Calculated properties

According to optPBE-vdW, In substituting for Mg in MgPd2Ga (space group Fm-3m) (1 in 8) has a density of states within about 0.4 eV of the Fermi energy of 0.392 states/eV per atom.

At the HISS level, S substituting for Se in Pt2AgSe4 (space group I41/amd) (1 in 16) shows a density of states within about 0.4 eV of the Fermi energy of 0.412 states/eV per atom.

According to r²SCAN+rVV10, a neutral cobalt vacancy (VCo) in Co2La9Sn3 (space group P-3m1, trigonal) (28 atoms/cell) has a density of states within about 0.4 eV of the Fermi energy of 0.901 states/eV per atom.

According to HSE12s, a neutral vanadium vacancy (Vac_V) in CMoV (space group P3m1, trigonal) (27 atoms/cell) has a density of states within about 0.4 eV of the Fermi energy of 0.447 states/eV per atom.